formula	system	method	remark	base-10 logarithm of the oxidized-Cu-to-SiO₂ uptake rate ratio at 250 °C
Cu2O(100) with 5.6 bridging OH per nm² (a model of copper's native oxide) versus amorphous SiO2 with 4.1 OH per nm²	initial uptake of MoCl5 after the inhibitor bis(dimethylamino)dimethylsilane (100 Pa; a full layer wherever it stays), precursor at 10 Pa	transition-state theory on r2SCAN+rVV10 (no better than guessing on published processes)	this method missed its lab check on sticking probabilities; first steps on ideal surfaces, not a film's selectivity; one patch of a glass that a learned potential made; the slab has a lower form; this approach missed its lab check on selectivity; uptake on oxidised Cu may be too high	6.8